Task: estimate the DFT (r2SCAN) result for rhombohedral VCo₂Ni [#166].
Answer: calculated band-gap energy 0.00 eV

Task: estimate the r2SCAN+rVV10 result for monoclinic In₂Ga [#12].
Answer: calculated band-gap energy 0.00 eV